- In2Mo3O12 (Pbcn), neutral O vacancy: hybrid DFT (HSE06) total magnetic moment change ΔM upon vacancy formation 0.00 μ_B
- Ti7PtO16 (P-42m), neutral oxygen vacancy defect (VO): DFT (r2SCAN) total magnetic moment change ΔM upon vacancy formation 0.00 μ_B
- CuLu2CsTeSe3 (Cmcm), neutral tellurium vacancy defect (VTe): r²SCAN+rVV10 total magnetic moment change ΔM upon vacancy formation 0.00 μ_B
- V10BaO17 (C2/c), neutral vanadium vacancy defect (Va_V): r²SCAN+U total magnetic moment change ΔM upon vacancy formation 1 μ_B
- BiKTeS (F-43m), neutral tellurium vacancy defect (VTe): r²SCAN+rVV10 total magnetic moment change ΔM upon vacancy formation 0.00 μ_B
- Cu6HfWTe4Se4 (F-43m), neutral Cu vacancy: DFT (r2SCAN) total magnetic moment change ΔM upon vacancy formation 0.00 μ_B
- Nb7Mn3O14 (Cmcm), neutral oxygen vacancy defect (VO): DFT (r2SCAN) total magnetic moment change ΔM upon vacancy formation 0.01 μ_B
- Li2MoO4 (Fd-3m), neutral O vacancy: DFT (r2SCAN) total magnetic moment change ΔM upon vacancy formation 0.00 μ_B
- Mn3NiLi8O12 (P2), neutral oxygen vacancy defect (VO): r²SCAN+rVV10 total magnetic moment change ΔM upon vacancy formation 0.00 μ_B
- ThAlY3Ge3O14 (R-3m), neutral oxygen vacancy defect (VO): DFT (r2SCAN) total magnetic moment change ΔM upon vacancy formation 0.00 μ_B
- Sn3PbO8 (P2/m), neutral oxygen vacancy defect (VO): r²SCAN+rVV10 total magnetic moment change ΔM upon vacancy formation 0.00 μ_B
- Pt5HfSi (P4/mmm), neutral platinum vacancy defect (VPt): DFT (r2SCAN) total magnetic moment change ΔM upon vacancy formation 0.00 μ_B
- Gd2Ge2O7 (Fd-3m), neutral oxygen vacancy defect (VO): DFT (r2SCAN) total magnetic moment change ΔM upon vacancy formation 0.00 μ_B
- LaCu3Al4O12 (Im-3), neutral O vacancy: DFT (r2SCAN) total magnetic moment change ΔM upon vacancy formation 2 μ_B
- ScMg3N3 (P63/mmc), neutral nitrogen vacancy defect (VN): DFT (r2SCAN) total magnetic moment change ΔM upon vacancy formation 1 μ_B
- BiSn2Ca (Cmcm), neutral bismuth vacancy defect (VBi): r²SCAN+rVV10 total magnetic moment change ΔM upon vacancy formation 0.00 μ_B